{"formula": "ditantalum silicide", "sg": "#140", "case": "Ta–vacancy pair on the Si sublattice", "xc": "r2SCAN + transition-state theory with r2SCAN vibrations", "remark": "this method missed its lab check on diffusion in compounds", "log10(D_defect,c / cm² s⁻¹) at 300 °C": -22.8}
{"formula": "amorphous HfO2 with 6.7 OH per nm²", "case": "N atom (bonded to H and 2 C, and to Hf of the surface) of intact adsorbed HNMe2, coverage 0.84 per nm²", "xc": "r2SCAN ΔSCF on r2SCAN+rVV10 geometries", "remark": "not checked against measurements; one small patch, and a learned potential made the glass", "core-level N 1s binding-energy shift (relative to N bonded to H and 2 C in gaseous HNMe2) [eV]": -0.10, "initial-state part of the N 1s shift (relative to N bonded to H and 2 C in gaseous HNMe2) [eV]": 1.50, "final-state (screening) part of the N 1s shift (relative to N bonded to H and 2 C in gaseous HNMe2) [eV]": -1.60}
{"formula": "ionizing collision of an electron with a free CuFCl molecule producing CuCl + F⁺ + 2e", "xc": "r2SCAN-D4//ωB97X-D3(BJ)", "remark": "not checked against measurements; an electronic state is unsure", "thermodynamic threshold (T = 0 K) [eV]": 21.33}
{"formula": "Ir(NO) → Ir + NO (gas phase)", "xc": "r2SCAN-D4//ωB97X-D3(BJ)", "remark": "not checked against measurements; includes a large, rough spin-orbit shift", "bond strength (BDE, 0 K) [eV]": 3.18}
{"formula": "W native oxide, modeled as a-WO3 with 4.1 OH/nm²", "case": "Mo(CO)6 adsorbed, 1.46 nm² cell", "xc": "transition-state theory on optB88-vdW//r2SCAN+rVV10", "remark": "not checked against measurements; one patch of a glass that a learned potential made", "Arrhenius activation energy Ea,des for desorption of the intact molecule, T = 250 °C [eV]": 0.60, "log10 of the molecular desorption rate constant in s⁻¹ at 150 °C": 9.5, "log10 of the molecular desorption rate constant in s⁻¹ at 250 °C": 10.9, "log10 of the molecular desorption rate constant in s⁻¹ at 350 °C": 11.8, "log10 of the molecular desorption rate constant in s⁻¹ at 450 °C": 12.5}
{"formula": "C interstitial at the asymmetric Σ27 (1 -4 1)/(-11 -4 5) grain boundary in fcc Cu (35.4° misorientation)", "case": "site ranked 59 of 65 from the most stable by a learned potential, 1.23 solute atoms per nm²", "xc": "LAK + Landauer transport", "remark": "the same calculation in r2SCAN missed its lab check on pure metals' clean boundaries", "added area-specific resistance vs. the undoped boundary [fΩ m²]": 0.158, "specific resistance [fΩ m²]": 0.329, "average electron reflection coefficient [%]": 27.1, "areal Landauer conductance [×10¹⁵ S/m²]": 0.8230}
{"formula": "the gas-phase dissociative ionization e⁻ + InMeBr → InBr + CH3⁺ + 2 e⁻", "xc": "ωB97M-V//ωB97X-D3(BJ)", "remark": "not checked against measurements", "thermodynamic threshold (T = 0 K) [eV]": 10.37}
{"formula": "ligand redistribution B(CH3)3(g) + Zn(C2H5)2(g) → B(CH2CH3)(CH3)2(g) + Zn(C2H5)(CH3)(g)", "xc": "PW6B95-D3(BJ)//ωB97X-D3(BJ)", "remark": "not checked against measurements", "TS enthalpy at 298 K relative to separated reactants (singlet pathway, step 1 of 2) [kJ/mol]": 13.1}
{"formula": "free-standing wz-GaN(10-10) (bulk space group P6_3mc, thickness of 6 cation layers)", "case": "2×1 cell, with 3 H2O taken up on each face per 33 Å² cell", "xc": "r2SCAN+rVV10", "remark": "not checked against measurements; some molecules are loosely bound and turn easily; sensitive to the arrangement of H; the k-mesh can miss a band edge", "electron affinity from the bulk CBM, averaged over both surfaces [eV]": 4.05}
{"formula": "TiN(100) (bare) vs. a-Si3N4 (NH2: 4.3 nm⁻², NH: 4.3 nm⁻²)", "case": "initial uptake of tricarbonyl(trimethylenemethane)ruthenium after the inhibitor benzenethiol (100 Pa; a layer with a one-molecule gap in each cell wherever it stays), precursor at 10 Pa", "xc": "transition-state theory on rev-vdW-DF2//r2SCAN+rVV10 (no better than guessing on published processes)", "remark": "this method missed its lab check on sticking probabilities; first steps on ideal surfaces, not a film's selectivity; one patch of a glass that a learned potential made; the limits are for a further step that takes 1 s or no time; the slab has a lower form; this approach missed its lab check on selectivity; uptake on TiN(100) is rough", "lower-bound estimate of the decadic logarithm of the uptake-rate ratio of TiN(100) to Si3N4 at 150 °C": -3.5, "lower-bound estimate of the decadic logarithm of the uptake-rate ratio of TiN(100) to Si3N4 at 250 °C": -3.3, "lower-bound estimate of the decadic logarithm of the uptake-rate ratio of TiN(100) to Si3N4 at 350 °C": -4.4, "upper bound of the log10 uptake-rate ratio of TiN(100) to Si3N4 at 150 °C": 1.7, "upper bound of the log10 uptake-rate ratio of TiN(100) to Si3N4 at 250 °C": 2.2, "upper bound of the log10 uptake-rate ratio of TiN(100) to Si3N4 at 350 °C": 1.6}
{"formula": "a-Ta2O5", "case": "reaction Ta-O + H2 → Ta-H + H-O of one molecule with one Ta-O bond, at one 1.92 Å bond picked for a low transition state, with the attacked Ta bonded to 5 O, and the leaving O to 2 Ta at an angle of 132° to the bond", "xc": "PBE0-D3(BJ) on r2SCAN+rVV10 geometries", "remark": "barely checked against measurements; a learned potential made the glass; probably about 0.2 eV too low, to judge by coupled cluster on molecules; the search is unsure in glasses with a metal; reducing the cations instead may be far more favourable; the attacked bond doesn't fully break", "saddle-point energy (isolated molecule + pristine glass taken as zero) [eV]": 0.93, "reaction barrier measured from the molecule's most stable state beside the bond [eV]": 0.88}
{"formula": "Ta at the Σ11 (113)[1-10] symmetric tilt grain boundary in fcc Ir", "case": "substituting for Ir, 2.72 solute atoms per nm²", "xc": "DFT (r2SCAN)", "minimum Ta-Ir internuclear distance [angstrom]": 2.70, "Bader partial charge on the Ta solute [e]": 1.77, "grain boundary expansion relative to the clean boundary, measured along the boundary normal [angstrom]": 0.05}
{"formula": "PH3/α-cristobalite SiO2(101), surface groups: 2.4 OSiMe3 nm⁻² + 2.4 OH nm⁻²", "case": "coverage 0.61 per nm², intact", "xc": "r2SCAN+rVV10", "remark": "one of several forms of this termination", "Q_Bader(adsorbate), net [e]": 0.04, "shift in the local vacuum level above the surface upon adsorption [eV]": -0.08}
{"formula": "gas-phase reaction SiF3(OiPr) → SiF2(OiPr) + F", "xc": "ωB97M-V//PBE0-D3(BJ)", "BDE at 298 K [kJ/mol]": 685.0, "ΔG (298 K, 1 bar) [kJ/mol]": 641, "ΔG (500 K, 1 bar) [kJ/mol]": 610, "ΔG (700 K, 1 bar) [kJ/mol]": 580}
{"formula": "gaseous hexafluoroacetylacetone (enol) (Hhfac)", "case": "C atom (bonded to 3 F and C; C-F 1.32 to 1.35 Å, C-C 1.54 Å), isolated molecule", "xc": "PBEsol ΔSCF on r2SCAN+rVV10 geometries", "vacuum-referenced C 1s core-level binding energy calibrated against one experimental peak [eV]": 298.55, "carbon 1s core-electron binding energy shift (ΔCEBE) from C bonded to 4 H in gaseous CH4 [eV]": 7.71}
{"formula": "intermediate in the aqueous cleavage of the Si-H bond of Si-H on the dimer of a nine-atom cage cut from Si(100) and capped with H (a cluster model of silicon) by HF2⁻", "case": "3 further explicit waters, etchant at 1 mol/L, associative path; at this point: adduct", "xc": "B3LYP-D4/C-PCM", "Si–H(leaving group) distance [angstrom]": 1.498, "new Si–F bond length [angstrom]": 1.921, "angle θ between the newly formed bond and the bond to the leaving group (LG) [deg]": 86}
{"formula": "Ta(NH2)Cl4* → TaCl4* + NH2* on the N-terminated ε-TaN(10-11) surface", "xc": "rev-vdW-DF2", "remark": "this method puts whole depositions too far uphill; a bond is so stretched that an adsorbate may be little more than its pieces", "reaction energy for separately adsorbed reactants and products [eV]": -1.04}
{"formula": "CH3O_ads → CH3_ads + O_ads on silicon-terminated tetragonal MoSi2(112)", "xc": "RPBE//rev-vdW-DF2", "remark": "not checked against measurements", "reaction energy for separately adsorbed reactants and products [eV]": -0.78}
{"formula": "gaseous PtI2⁺", "case": "doublet, cation of: platinum diiodide", "xc": "PBE0-D3(BJ)//ωB97X-D3(BJ)", "remark": "the ion may have a lower form", "relative electronic energy of the quartet state (doublet = 0) [eV]": 0.20}
{"formula": "gaseous 1-ethylcyclopentadiene (EtCpH)", "case": "C atom (bonded to 2 H and 2 C; C-C 1.49 to 1.52 Å), isolated molecule", "xc": "r2SCAN+rVV10", "C–H bond length [angstrom]": 1.10}
{"formula": "amorphous oxide with a metal composition of In:Ga:Zn = 2:1:1", "case": "O atom (bonded to 3 In and 1 Zn; 3.26 Å from the defect) at interstitial H (charge -1; as a hydroxyl; nearest metals Zn at 2.1 Å, Zn at 2.3 Å, Ga at 2.3 Å, In at 2.7 Å and In at 3.0 Å)", "xc": "DFT (r2SCAN)", "remark": "not checked against measurements; a learned potential made the glass; it may ionize in a larger cell; metals trap two of the electrons, and in HSE06 such forms are almost never as stable as charge +1; without the cell's charged background, about 0.2 eV higher per unit of positive charge; with the core hole its sign may differ", "initial-state O 1s binding energy relative to the average for oxygen in the defect-free film [eV]": 0.55, "defect-induced initial-state shift in the O 1s binding energy of the same atom [eV]": 0.03}
{"formula": "ordered Hf0.5Zr0.5O2", "sg": "#7", "case": "C-vacancy pair (C_O–V_O), polar orthorhombic phase, Hf and Zr in alternate (001) planes, charge +2, on the O site with 2 Hf at 2.04 to 2.14 Å and 1 Zr at 2.17 Å and the O site with 2 Zr at 2.03 to 2.16 Å and 1 Hf at 2.13 Å, atom: C with 1 O at 1.57 Å, 1 Zr at 2.17 Å and 2 Hf at 2.17 to 2.32 Å, part of the defect", "xc": "HSE06 ΔSCF on r2SCAN geometries", "remark": "such values missed their lab check", "C 1s core-level shift with respect to C_O in the -2 charge state [eV]": 3.26}
{"formula": "reaction cymene* + O* → cyclo[C(C(CH3)2)CHCHC(CH3)CHCH]* + OH* on Ru(10-11)", "case": "cymene: p-cymene", "xc": "harmonic transition-state theory on optB88-vdW//rev-vdW-DF2", "remark": "the same calculation in rev-vdW-DF2 missed its lab check on barriers; the barrier may be too low, as DFT didn't follow the whole path", "log10 of the site-normalized forward rate constant in s⁻¹ at unit coverages, 200 °C": 0.8, "log10 of the site-normalized forward rate constant in s⁻¹ at unit coverages, 300 °C": 2.9, "log10 of the site-normalized forward rate constant in s⁻¹ at unit coverages, 400 °C": 4.5, "base-10 logarithm of the per-site reverse rate constant in s⁻¹ at 300 °C and unit coverages": 3.3}
{"formula": "reaction of adsorbed Si2H6 with adsorbed I to form adsorbed SiH3SiH2 and adsorbed HI on the Si-terminated (110) facet of Mo3Si", "xc": "harmonic transition-state theory on RPBE//rev-vdW-DF2", "remark": "an adsorbate has partly split", "log10 of the site-normalized forward rate constant in s⁻¹ at unit coverages, 200 °C": -2.2, "log10 of the site-normalized forward rate constant in s⁻¹ at unit coverages, 300 °C": 0.7, "log10 of the site-normalized forward rate constant in s⁻¹ at unit coverages, 400 °C": 2.7, "base-10 logarithm of the per-site reverse rate constant in s⁻¹ at 300 °C and unit coverages": 5.3}
{"formula": "Ni in place of one Mo atom 2.3 Å below the stepped Mo(321) surface", "xc": "BEEF-vdW on rescaled rev-vdW-DF2 geometries", "remark": "the same calculation in rev-vdW-DF2 missed its lab check on pure metals", "substitutional incorporation energy of Ni from its ferromagnetic elemental solid, with the displaced Mo placed in solid Mo [eV]": 0.93, "ΔE_seg (this site minus the equivalent site at 4.0 Å depth) [eV]": 0.11}
{"formula": "CuAu-I ordered InGaAs2", "sg": "P-4m2", "case": "vacancy of As next to a vacancy of Ga, In and Ga in alternate (001) planes (the real alloy is mostly random), charge -2", "xc": "DFT (r2SCAN)", "remark": "the vacancy's electrons may be shared out unevenly", "In Bader charge averaged over 2 atoms located 2.8 Å from the center of the defect [e]": 0.52, "As Bader charge averaged over 2 atoms located 2.8 Å from the center of the defect [e]": -0.56, "Bader effective charge of an individual As atom at a distance of 3.0 Å from the defect center [e]": -0.57, "Bader effective charge of an individual Ga atom at a distance of 3.7 Å from the defect center [e]": 0.60, "As Bader charge averaged over 2 atoms located 4.1 Å from the center of the defect [e]": -0.67, "Ga Bader charge averaged over 2 atoms located 4.2 Å from the center of the defect [e]": 0.63}
{"formula": "metallic rhodium", "sg": "#225", "case": "under a constant hydrostatic pressure of 4 GPa, in shear on (111) along [11-2], other stresses relaxed, stress and strain counted from the hydrostatic state", "xc": "DFT (r2SCAN)", "strain normal to the shear plane at 1.4% shear strain [%]": 0.0, "strain normal to the shear plane at 3.5% shear strain [%]": 0.1, "strain normal to the shear plane at 7% shear strain [%]": 0.4, "strain normal to the shear plane at 10.5% shear strain [%]": 0.8, "strain normal to the shear plane at 12.2% shear strain [%]": 1.1, "strain normal to the shear plane at 14% shear strain [%]": 1.5}
{"formula": "one Ni atom on free-standing graphene with a six-atom hole (one ring) whose 6 rim atoms each carry one F", "case": "at the transition state for passing through", "xc": "r2SCAN+rVV10", "normal distance to the central plane of the 2D layer [angstrom]": 0.92, "QTAIM charge of Ni [e]": 0.81, "Hirshfeld moment on Ni [Bohr magnetons]": 0.28, "total magnetic moment [Bohr magnetons]": 0, "r_min(Ni–C) [angstrom]": 1.84, "r_min(Ni–F) [angstrom]": 1.87}
{"formula": "IGZO", "sg": "#10", "case": "P atom occupying an O lattice site (P_O), Ga and Zn ordered in rows, charge +2, spin 1/2, on the O site with 2 Ga and 2 Zn at a mean 2.03 Å, about C1 symmetry, nucleus: Zn with 3 O at 1.83 to 1.99 Å and 1 P at 2.30 Å, 2.3 Å from the atom with the most spin", "xc": "DD-PBE0 on HSE06 geometries", "remark": "this charge is never the stable one; the isotropic part lacks core polarization", "⁶⁷Zn Fermi contact parameter a [MHz]": 22.6, "b(⁶⁷Zn) (hyperfine convention A∥ = a + 2b) [MHz]": 12.3}
{"formula": "gaseous TiMeCl⁻", "case": "anion of: chloro(methyl)titanium", "xc": "ωB97M-V//ωB97X-D3(BJ)", "remark": "a ground state's spin is unsure", "GS spin multiplicity": 2}
{"formula": "Ti3AlC2", "sg": "P63/mmc", "case": "r2SCAN structure", "xc": "PBEsol + Boltzmann transport with a constant mean free path", "remark": "the same calculation in r2SCAN missed its lab check; so anisotropic that a polycrystal's value can lie far from the mean", "normal Hall coefficient at 295 K (low field along a, negative for n-type conduction) [×10⁻¹⁰ m³/C]": 6.48, "initial slope dρ_H/dB of the ordinary Hall resistivity at 295 K for B ∥ c (negative if electron-like) [×10⁻¹⁰ m³/C]": 4.15, "directional mean of the ordinary Hall coefficient for ωcτ ≪ 1 at 295 K (RH < 0 for electrons) [×10⁻¹⁰ m³/C]": 5.70}
{"formula": "C", "sg": "Fd-3m", "case": "interstitial Pd", "xc": "G₀W₀@r2SCAN + r2SCAN relaxation energies", "remark": "a lower state may be missing; not converged with the cell's size; less sure for a partly filled d or f shell; the host's gap may be too narrow; not checked against measurements", "donor level (0/+) above Ev [eV]": 1.74, "acceptor level (-/0) above Ev [eV]": 3.50}